Calculated properties

[HSE06] monoclinic Y2PdGa2 (space group C2/m), (010)-oriented surface, 4.3 Å thick: density of states within about 0.2 eV of the Fermi energy = 0.626 states/eV per atom
[PET-OMat-S (machine-learned potential)] rhombohedral Mg4ZnSe5 (space group R3m) (remark: without LO-TO splitting): highest Γ-point phonon frequency = 321 1/cm
[r²SCAN] monoclinic V3SnGe5 (space group C2): bulk modulus = 137 GPa
[HSE03] hexagonal MgScPt (space group P-62m), (10-10)-oriented surface, 18.4 Å thick (remark: doubtful: it includes the strain energy of another functional's geometry): γ_surf = 1.3 J/m^2
[rVV10] cubic MnIrCoGe (space group F-43m), Sn(Ge), dopant: Sn, 25%: density of states within about 0.4 eV of the Fermi energy = 0.393 states/eV per atom, spin polarisation of the electronic states near the Fermi level = 47.89 %, total spin moment per cell = 20.02 μB, largest local magnetic moment (spin contribution) = 3.322 μB
[HSE06] tetragonal ZnIn2Se4 (space group P-42m): directional harmonic mean hole mass ⟨1/mh*⟩⁻¹ = 0.356 m₀
[optB88-vdW] hexagonal Hf6Sn2Ge (space group P-62m) (remark: doubtful: it includes the strain energy of another functional's geometry): ΔEf = -0.4 eV atom⁻¹
[vdW-DF2] orthorhombic Ba6Au2Al (space group Fmmm), (100)-oriented surface, 11.4 Å thick: density of states within about 0.2 eV of the Fermi energy = 1.040 states/eV per atom
[HSE06] tetragonal BaGaAl (space group P4/nmm), In(Ga), 1/8 substitution: calculated E_gap (HOMO-LUMO) = 0.000 eV
[HSE06] tetragonal Cr2Pd4AgAu (space group I4/mmm) (remark: doubtful: the cells may be in different spin or electronic states, so their differences needn't come from the stated change): net magnetization = 1.0 μB/atom
[PBEsol] hexagonal SrNiO3 (remark: doubtful: the cell is unstable against strain in DFT): C11 = 185.3 GPa, C12 = 63.56 GPa, C13 = 43.02 GPa, C33 = 265.6 GPa, C44 = -18.74 GPa
[N12] tetragonal ThZn4 (space group I4/mmm), Al(Zn) (4-fold site), 1/20 substitution: density of states within about 0.4 eV of the Fermi energy = 0.555 states/eV per atom
[PBEsol+DMFT] monoclinic Hf2V2C3N (space group C2/m): calculated bandgap = 0.0 eV
[MS1] trigonal RbGeSbBr6 (space group P312), Li(i)^{0}, 27-atom host supercell, chemical potentials taken from the elemental phases (remark: doubtful: it includes the strain energy of another functional's geometry): E_form = -0.5 eV
[PBEsol] cubic TiNi4Cu (space group F-43m), Mo(Ti), 1/4 substitution: ΔE_sub = 1.7 eV
[r²SCAN] monoclinic Cs2SnBrClI2 (space group C2/m): mixing enthalpy with respect to I4/mmm Cs2SnCl2I2 and I4/mmm Cs2SnBr2I2 = 1.779 meV atom⁻¹